Within r2SCAN+rVV10, Cu$_{2}$AgCsTe$_{2}$ in P$\bar{1}$, #2 is found to have a magnetic moment of 0.0 μB/atom.
VCr2C2 in Cmcm was studied in GGA-PBE, where its magnetic moment equals 0.0 μB/atom.
Within r²SCAN, BiMgLi$_{2}$ in F$\bar{4}$3m, #216 (remark: the magnetic order is undecided) is found to have a magnetic moment of 0.2 μB/atom.
PbTlF$_{3}$ in R$\bar{3}$c, #167 was studied in r2SCAN+rVV10, where its magnetic moment equals 0.0 μB/atom.
Be$_{2}$Mn$_{5}$CN in Pmm2, #25 was studied in r2SCAN+rVV10, where its magnetic moment equals 0.4 μB/atom.
AlZn$_{3}$La$_{2}$ in P6/mmm, #191 was studied in r²SCAN, where its magnetic moment equals 0.2 μB/atom.
Within GGA-PBE, corundum-type V$_{2}$O$_{3}$ in R$\bar{3}$c, #167 is found to have a magnetic moment of 0.0 μB/atom.
Zn$_{2}$CuCsSe$_{3}$ in Ama2, #40 was studied in HSE, where its magnetic moment equals 0.0 μB/atom.
AlPtRh$_{4}$Mn$_{2}$B$_{2}$ in Pmc2$_{1}$, #26 was studied in r²SCAN, where its magnetic moment equals 0.0 μB/atom.
Zr$_{3}$PbO$_{8}$ in P1, #1 was studied in r²SCAN, where its magnetic moment equals 0.0 μB/atom.
BiTe$_{2}$ in P4/nmm, #129 was studied in GGA-PBE, where its magnetic moment equals 0.0 μB/atom.
Within r2SCAN+rVV10, Y$_{3}$K$_{2}$Te$_{4}$ in P$\bar{3}$m1, #164 is found to have a magnetic moment of 0.0 μB/atom.
Pd$_{3}$CrZr$_{2}$ in P$\bar{3}$m1, #164 was studied in GGA-PBE, where its magnetic moment equals 0.6 μB/atom.
CdS$_{2}$O$_{7}$ in C2, #5 was studied in r2SCANh, where its magnetic moment equals 0.0 μB/atom.
Ta$_{3}$FeO$_{2}$ in Cmcm, #63 was studied in GGA-PBE, where its magnetic moment equals 0.0 μB/atom.
Mn$_{5}$LiO$_{8}$ in C2/m, #12 was studied in r2SCAN+U (remark: the magnetic order is undecided), where its magnetic moment equals 0.7 μB/atom.
Tc$_{2}$MnCaO$_{6}$ in P4$_{2}$/nmc, #137 was studied in r2SCAN+U, where its magnetic moment equals 0.0 μB/atom.
MnLi$_{2}$O$_{3}$ in P31m, #157 was studied in r2SCAN+U (remark: the magnetic order is undecided), where its magnetic moment equals 0.5 μB/atom.
Within r2SCAN+rVV10, TaO2F in P3121 is found to have a magnetic moment of 0.0 μB/atom.
Within r²SCAN, SnNbTiMg in Pmmm, #47 is found to have a magnetic moment of 0.0 μB/atom.
Within r2SCAN+rVV10, MoCs$_{2}$O$_{2}$F$_{4}$ in Imm2, #44 is found to have a magnetic moment of 0.0 μB/atom.
Within GGA-PBE, LaAuGe in F-43m is found to have a magnetic moment of 0.0 μB/atom.
Within r²SCAN, PdNi in I4$_{1}$/amd, #141 is found to have a magnetic moment of 0.6 μB/atom.
lenaite (FeAgS$_{2}$) was studied in r²SCAN, where its magnetic moment equals 0.0 μB/atom.